| Compound | System | Theory | Remark | E(+1/0) − EV, with EV of amorphous In2O3 [eV] |
|---|---|---|---|---|
| interstitial O near the interface of amorphous HfO2 on amorphous In2O3 | 1.1 Å into the amorphous In2O3 from interface 2, bonded to 2 In + 1 O at charge +2, bonded to 1 Hf + 3 In at charge -2 | HISS | one site in one model; a metastable level in HSE06; the glass itself may hold the carrier; includes a wider rearrangement of the stack; the defect moves or rebonds away from this site; not converged with the cell's size; its depth differs with its charge; the same calculation in HSE06 missed its lab check | 0.72 |